DFT results

According to HSE06 hybrid DFT, Li3TcO4 (Pmmn) has a calculated VBM–CBM gap of 3.01 eV.
At the HSE06 hybrid DFT level, TlCu2MnS4 (I-42m) shows a calculated VBM–CBM gap of 0.00 eV.
At the HSE06 hybrid DFT level, Tl2UI2Br4 (C2/m) shows a calculated VBM–CBM gap of 2.69 eV.
At the HSE06 hybrid DFT level, TlPb2Cl5 (P2_1/c) shows a calculated VBM–CBM gap of 4.18 eV.
According to HSE06 hybrid DFT, RaIr2O6 (P-31m) has a calculated VBM–CBM gap of 1.44 eV.
At the HSE06 hybrid DFT level, RaEu2PdO5 (P4/mbm) shows a calculated VBM–CBM gap of 2.28 eV.
According to HSE06 hybrid DFT, KBr2F (P4/mmm) has a calculated VBM–CBM gap of 2.47 eV.
According to r2SCAN+rVV10, Sr2LaSb2 (P-3m1) has a calculated VBM–CBM gap of 0.00 eV.
According to HSE06 hybrid DFT, Cs2SnI4 (I4/mmm) has a calculated VBM–CBM gap of 1.17 eV.
According to r2SCAN+rVV10, C10H8O2 (P-1) has a calculated VBM–CBM gap of 2.95 eV.
According to HSE06 hybrid DFT, K2Na2Sm4Ta2O13 (C2/c) (remark: 4f levels left out) has a calculated VBM–CBM gap of 5.57 eV.
At the HSE06 hybrid DFT level, Ba3MnNpS6 (R-3c) shows a calculated VBM–CBM gap of 1.67 eV.
At the HSE06 hybrid DFT level, Y2CrN4 (P2_1/m) shows a calculated VBM–CBM gap of 2.21 eV.
According to HSE06 hybrid DFT, LiSrPuBr6 (P-31c) has a calculated VBM–CBM gap of 3.43 eV.
According to HSE06 hybrid DFT, RbUWO6 (Imma) has a calculated VBM–CBM gap of 2.48 eV.
According to HSE06 hybrid DFT, Tl2Fe2USe4 (C2/m) has a calculated VBM–CBM gap of 0.00 eV.
According to HSE06 hybrid DFT, K2Ca3F8 (C2/m) has a calculated VBM–CBM gap of 8.53 eV.
According to HSE06 hybrid DFT, Lu3Y13O24 (P1) has a calculated VBM–CBM gap of 5.54 eV.
According to HSE06 hybrid DFT, CeTiF7 (P2_1) has a calculated VBM–CBM gap of 2.57 eV.
According to r2SCAN+rVV10, ordered PuI0.5Cl1.5 (C2/m) has a calculated VBM–CBM gap of 0.00 eV.
At the r2SCAN+rVV10 level, NaTlCdCl4 (P21/m) shows a calculated VBM–CBM gap of 4.04 eV.
According to HSE06 hybrid DFT, PbRuF6 (P-1) has a calculated VBM–CBM gap of 2.19 eV.
According to HSE06 hybrid DFT, LuNi2SiH (Cmcm) has a calculated VBM–CBM gap of 0.00 eV.
According to HSE06 hybrid DFT, NaBa3RhO6 (R-3c) has a calculated VBM–CBM gap of 1.32 eV.